First-principles data

The Mo(Ir) defect in IrCr3 in Pm-3n, no. 223 (1 in 8) was studied in r²SCAN+rVV10+SOC, where its density of states within about 0.4 eV of the Fermi level equals 1.217 states/eV per atom.

Within MS-B86bl, the Sb(V)^0 defect in VNbGe2Sb2 in P4mm, no. 99 (24-atom cell) is found to have a density of states within about 0.4 eV of the Fermi level of 0.422 states/eV per atom.

MoZr2Si6 in C222, no. 21 was studied in r²SCAN+SOC, where its density of states within about 0.4 eV of the Fermi level equals 0.264 states/eV per atom.

Within DFT (PBEsol), the V(O)^0 defect (next to 1 Nb and 1 Ti) in NbTiBa2O6 in P4/mmm, no. 123 (30-atom cell) is found to have a density of states within about 0.4 eV of the Fermi level of 0.306 states/eV per atom.